{"compound": "Si", "system": "Se(Si)-Vac(Si) pair, -1 charge state, S = 1/2, symmetry close to Cs", "method": "HSE06 hybrid DFT", "remark": "sensitive to the k-mesh", "net spin magnetization summed over all Se sites [electrons]": 0.01, "net spin magnetization summed over all Si sites [electrons]": 0.99}